bare Ru(0001) surface, band of the bend of CH bonded to two C and N (mixed with the rock of CH3 bonded to C; the lower in wavenumber of 2 such; 2 modes per cell) at the reacting site after the step SiH3(NiPr2) → SiH3* + NiPr2*, lateral cell size 1.0 nm²
functional: r2SCAN+rVV10
remark: the product may have lower forms
contrib. of named motion to band: 66 %